{"compound": "WReTe2", "space_group": "Pm", "method": "r²SCAN+rVV10", "density ρ [g/cm3]": 9.64, "decomposition energy (negative if stable) [meV per atom]": 85, "cohesive energy [eV per atom]": 5.39, "density of states at the Fermi level [per eV per atom]": 0.49}